First-principles data

Formula  Space group  Functional  Magnetization M [μB per atom]
CsAs₃O₄Cl₂  P1, #1  r2SCANh  0.00
NaLaTi₂O₆ (sodium lanthanum titanate)  R32, #155  HSE06  0.00
CaCu₅As₃  Cmcm, #63  r2SCAN+rVV10  0.00
LaMn₂GeSi  I4mm, #107  r2SCAN  0.00